Simulation summary

FeBa3Sb2O6 (P-3m1) | CHGNet 0.3.0 (machine-learned potential) | shear modulus (VRH average): 13.79 GPa | E_Hill: 37.64 GPa | elastic tensor component C11: 73.08 GPa | elastic tensor component C12: 42.86 GPa | elastic tensor component C13: 29.18 GPa | elastic tensor component C33: 71.78 GPa